First-principles data

Calculations on the Si–Ca complex (Si_{Al}–Ca_{Al}) in wurtzite aluminum nitride in P6₃mc (q = +1, S = 1/2, approximately C1 symmetry) with HSE06 yield a total spin population on the Al atoms of -0.01 electrons, a total spin population on the Ca atoms of 0.05 electrons, a total spin population on the N atoms of 0.96 electrons and a total spin population on the Si atoms of 0.00 electrons. With PBEsol on HSE06 geometries, we obtain for Ga on Al's site next to interstitial O in α-Al2O3 in R-3c (charge -1, spin 1/2, about C1 symmetry) (remark: this charge is never the stable one) a total spin population on the Al atoms of -0.01 electrons, a total spin population on the Ga atoms of 0.01 electrons and a total spin population on the O atoms of 1.00 electrons.